Simulation summary

- cassiterite (SnO₂), Hg_Sn, total magnetization (μB): 2 for q = 0, 1 for q = -1: DFT (r2SCAN) (remark: from an extrapolated curve; such barriers missed their lab check, and real ones can be far lower) classical activation energy for electron capture at charge 0, from the CC diagram 0.01 eV
- elementary step H₂O* → OH* + H* on the Ru(0001) surface precovered by 1.9 chd nm⁻², 1.59 nm² cell, chd: 1,3-cyclohexadiene: RPBE//rev-vdW-DF2 (remark: not checked against measurements) energy change of the surface reaction, each species adsorbed on its own -0.50 eV
- amorphous indium-gallium oxide (3:1 In:Ga), O atom (bonded to 4 In; 2.86 Å from the defect) at an O vacancy (charge 0; the missing O was bonded to 3 In and 1 Ga; nearest metals In at 1.5 Å, In at 2.4 Å, Ga at 2.5 Å, In at 2.6 Å and In at 2.8 Å): DFT (r2SCAN) (remark: not checked against measurements; a learned potential made the glass; it may ionize in a larger cell; includes a lasting rearrangement of the glass; with the core hole its sign may differ) initial-state O 1s core-level binding energy shift relative to the O average in the defect-free film -0.02 eV, defect-induced initial-state shift in the O 1s binding energy of the same atom 0.29 eV
- Al₂O₃(0001) (α phase, clean surface), ordered monolayer of the carboxylic acid C19H38O2 (R-COOH → RCOO* + H*, R = octadecyl, H* on a surface anion): rev-vdW-DF2 (remark: not checked against measurements; a small difference, which magnifies errors) reaction energy ΔEr per molecule inserted into the monolayer (from 2.56 to 3.41 molecules/nm², negative if downhill) -4.2 eV
- Ni(PF₃)₄* → Ni(PF₃)₃* + PF₃* on N(CH₃)₂-precovered (2.6 nm⁻²) Ni/Si-terminated NiSi(111), in-plane cell area 1.54 nm²: optB88-vdW//rev-vdW-DF2 (remark: the same calculation in rev-vdW-DF2 missed its lab check on clean surfaces' barriers; the clean surface was searched harder than the layer; no saddle was found on the path) gas-referenced peak energy of the proposed pathway relative to that on the bare surface 0.05 eV
- Zn-W codoped zincblende GaN with 25% and 8.33% of the cations replaced, respectively, fully relaxed, single Ga₃₂Zn₁₂W₄N₄₈ SQS: r2SCAN+rVV10 (remark: not checked against measurements) lattice parameter a 4.538 Å
- low-cristobalite SiO₂(101) (single-silanol coverage: 4.9 nm⁻²), band of the antisymmetric Si-O stretch of O bonded to two Si (one mode per cell) at the reacting site before the step O-SiMe3* + WF6 → O-WF5* + SiMe3F (earlier: SiMe3(NMe2) binds at O-H and loses NMe2 as HNMe2), in-plane cell area of 1.6 nm²: rev-vdW-DF2 (remark: such values missed their lab check in r2SCAN+rVV10) vibrational frequency in the harmonic approximation 1043 cm⁻¹
- ferroelectric orthorhombic HfO₂, Mg_Hf, charge -1, spin 1/2, about C1 symmetry, nucleus: O with 1 Mg at 2.11 Å and 2 Hf at 2.24 to 2.26 Å, with the most spin: r2SCAN on HSE06 geometries (remark: this charge is never the stable one; the electron may be partly the host's own; in a test radical the isotropic part was over 25% off the all-electron value) a_iso(¹⁷O) -93.0 MHz, A_dip(¹⁷O) (A∥ = A_iso + 2A_dip) -116 MHz
- wurtzite GaN (P63mc), Mn on Ga's site next to interstitial Be, charge +2, spin 2, about Cs symmetry, nucleus: N with 1 Mn at 1.93 Å and 3 Ga at 1.97 to 1.98 Å, 1.93 Å from the atom with the most spin: r2SCAN on HSE06 geometries (remark: in a test radical the isotropic part was over 25% off the all-electron value) ¹⁴N Fermi contact hyperfine constant -2.23 MHz, ¹⁴N anisotropic hyperfine constant b (A∥ = a + 2b) -1.54 MHz
- one adsorbed Y atom on an Au(100) substrate: transition-state theory on PBEsol with r2SCAN+rVV10's prefactor (remark: the same calculation in r2SCAN+rVV10 missed its lab check on barriers; the adatom is metastable, as it's lower once it enters or rearranges the surface) rate constant k_hop(25 °C) per path, easiest direction 0.086 s⁻¹, rate constant k_hop(100 °C) per path, easiest direction 44 s⁻¹, rate constant k_hop(250 °C) per path, easiest direction 54000 s⁻¹, rate constant k_hop(400 °C) per path, easiest direction 2.8e+06 s⁻¹
- amorphous gallium-zinc oxide (1:5 Ga:Zn), O atom (bonded to 4 Zn; 2.88 Å from the defect) at interstitial H (charge -1; as H on metal; nearest metals Zn at 1.7 Å, Zn at 1.7 Å, Ga at 2.9 Å, Zn at 3.2 Å and Zn at 3.2 Å): LAK on r2SCAN geometries (remark: such values missed their lab check; a learned potential made the glass; usually not the lowest form at this charge) NQCC C_Q for ¹⁷O -2.26 MHz
- N2H4 adsorbed on hydroxylated bixbyite In2O3(111), with 3.4 bridging OH per nm², coverage 0.56 per nm², intact: r2SCAN+rVV10 net Bader charge of the adsorbate 0.12 e, ΔE_vac on adsorption -0.45 eV
- 4H-SiC with SiO₂ films on its polar faces, C atom (bonded to 1 H at 1.09 Å and 3 Si at 1.85 to 1.86 Å; bonded to the added H; 3.9 Å into the 4H-SiC from the interface at the Si face (0001) of 4H-SiC) at a Si vacancy with added 2 H (charge -1; spin moment 1 μB; 3.4 Å into the 4H-SiC from the interface at the Si face (0001) of 4H-SiC) in a stack: PBEsol ΔSCF on HSE06 geometries (remark: atoms' shifts narrowly missed their lab check; one small model of the interface) initial-state term of the C 1s XPS chemical shift, measured from the mean peak position within the 4H-SiC of the defect-free model -0.83 eV, screening term in ΔEB(C 1s), with the mean line inside the defect-free 4H-SiC taken as zero 0.27 eV
- amorphous In-Ga-Zn oxide (In:Ga:Zn = 4:1:1), O atom (bonded to 4 In; 2.65 Å from the defect) at an O vacancy with one H 3.7 Å away (charge -1; as H on metal; the missing O was bonded to 4 In; the metals nearest to the vacant site are Ga at 1.7 Å, In at 1.7 Å, In at 1.8 Å, In at 3.2 Å and Zn at 3.6 Å): HSE06 on r2SCAN geometries (remark: such values missed their lab check; a learned potential made the glass; it may ionize in a larger cell; metals trap two of the electrons, and in HSE06 such forms are almost never as stable as charge +1) NQCC C_Q for ¹⁷O -1.76 MHz
- precursor complex in the gas-phase ligand metathesis of NiCl₂ with Zn(C₂H₅)₂ giving Ni(C₂H₅)Cl and Zn(C₂H₅)Cl, multiplicity = 3: r2SCAN-D4//ωB97X-D3(BJ) (remark: not checked against measurements) enthalpy minus the summed enthalpies of the isolated reactants, all at 298 K -20.0 kJ mol⁻¹
- NH₃-induced Al–O bond scission in Al(OH)₂(H₂O)-OSi(OH)₃ (a cluster representing aluminum silicate) in water, 3 extra explicit H2O, [etchant] = 1 M, incoming ligand coordinates to the metal first: ωB97M-V/C-PCM//B3LYP-D4 (remark: this method missed its lab check; includes the metal's uptake of water; the metal may hold too few waters; forms with a further bridge, which can be much lower, were left out) G(first intermediate) − G(separated reactants) at 25 °C (intermediate with the bond intact and a new non-water group on the metal) -25.8 kJ mol⁻¹